ZrPdAl (Cmcm) by DFT-r2SCAN → Fermi-level DOS projected onto Zr 4d orbitals (per eV per Zr atom) 1.22, Fermi-level DOS projected onto Pd 4d orbitals (per eV per Pd atom) 0.28, Fermi-level DOS projected onto Al 3p orbitals (per eV per Al atom) 0.35
Ag5MnBr12 (C2/m) by r2SCAN+rVV10 → ΔH_f -0.4 eV per atom
C12H16O2 (P-1) by r2SCAN+rVV10 → electron DOS mass m_de 3.7 m_e, effective conduction band density of states (300 K) 1.8e+20 per cm³, spacing of the two lowest CBs 0.04 eV, effective mass of a hole (m*_h) 14 m_e, m*_DOS,h 9.1 m_e, 300 K effective density of valence-band states N_V 6.9e+20 per cm³
Pd3GaSb (P2_1/m) by DFT-r2SCAN → bandwidth of hyperbolic dispersion 0.00 eV, mean imaginary part of the interband dielectric function from 800 to 2500 nm 39
Cs2NaCrCl6 (P-3m1) by r2SCAN+U+rVV10 → conduction-band effective mass 4.80 m_e
BaBiP (Cmcm) by r2SCAN+rVV10 → DOS(E_F) 0.41 per eV per atom
Y4AuTe (Pnma) by DFT-r2SCAN → saturation magnetisation μ_0M_s 0.068 T, spin polarisation P(E_F) -22 %
Ti4MnCo5 (P4/mmm) by DFT-r2SCAN → imaginary part of the dielectric constant due to interband transitions at 3 eV 28, imaginary part of the dielectric constant due to interband transitions at 5 eV 8.9
Hf5ZrC4 (C2/m) by DFT-r2SCAN → average Bader volume of Hf 16.2 Å^3, average Bader volume of Zr 11.4 Å^3, average Bader volume of C 14.4 Å^3
Cs2NpI5Br (I4mm) by r2SCAN+U → Br NQCC (absolute value) 56.8 MHz, highest nuclear quadrupole resonance frequency of bromine 28.4 MHz
TbDyAg2S4 (Cmm2) by DFT-r2SCAN → ΔH_f -1.6 eV per atom
TiIr (P4/mmm) by DFT-r2SCAN → 11 component of the elastic stiffness tensor in Voigt notation 416 GPa, 12 component of the elastic stiffness tensor in Voigt notation 142 GPa, 13 component of the elastic stiffness tensor in Voigt notation 182 GPa, 33 component of the elastic stiffness tensor in Voigt notation 369 GPa, 44 component of the elastic stiffness tensor in Voigt notation 82.6 GPa, 66 component of the elastic stiffness tensor in Voigt notation 67.6 GPa
Rh2Zn3Ga2 (C2/m) by DFT-r2SCAN → average QTAIM charge of Rh -0.76 e, average QTAIM charge of Zn 0.27 e, average QTAIM charge of Ga 0.36 e
FeCo2Pt3 (Cmmm) by DFT-HSE06 → calculated band gap E_g 0.0 eV
BaSrNiGa (R3m) by r2SCAN+rVV10 → elastic shear modulus 3.2 GPa, elastic modulus 9.0 GPa, ν 0.42, mass density 4.39 g/cm^3, bulk modulus (K) 18.3 GPa, universal anisotropic index 10
RaInSb (Pnma) by r2SCAN+rVV10 → average QTAIM charge of Ra 1.33 e, average QTAIM charge of In -0.01 e, average QTAIM charge of Sb -1.33 e
AsSe6IF6 (P2/c) by r2SCAN+rVV10 → average Bader volume of As 5.0 Å^3, average Bader volume of Se 27.5 Å^3, average Bader volume of I 37.7 Å^3, average Bader volume of F 15.3 Å^3
CaBi7Ti6O24 (P1) by DFT-r2SCAN → 45 component of the elastic stiffness tensor in Voigt notation -0.7 GPa, 46 component of the elastic stiffness tensor in Voigt notation -0.3 GPa, 56 component of the elastic stiffness tensor in Voigt notation -3.7 GPa
Ni2CoGe (I4/mmm) by r2SCAN with spin–orbit coupling → spin magnetization 0.52 T
EuGeSbO6 (P312) by DFT-r2SCAN → ΔH_f -2.2 eV per atom
KBaIrH6 (F-43m) by DFT-HSE06 → calculated band gap E_g 4.4 eV
K3NaU2Te6 (C2/m) by DFT-HSE06 → calculated band gap E_g 1.9 eV
SrAc3Fe4O12 (Amm2) by r2SCAN+U → density of states at the Fermi energy including spin-orbit interaction 0.10 per eV per atom
Ba2CoNi4Ge4 (C2/m) by DFT-r2SCAN → Co NQCC (absolute value) 96.7 MHz, highest nuclear quadrupole resonance frequency of cobalt 20.7 MHz